First-principles data

A Zn atom (bonded to 4 O; 3.55 Å from the defect) at an O vacancy (charge 0; the missing O was bonded to 3 In and 1 Zn; nearest metals Zn at 1.6 Å, In at 2.0 Å, In at 2.3 Å, In at 2.5 Å and Zn at 3.0 Å) in InGaZnO4 (amorphous) was studied in r2SCAN (remark: such values missed their lab check; a learned potential made the glass), where its ⁶⁷Zn C_Q equals -12.9 MHz and its EFG asymmetry parameter η equals 0.45.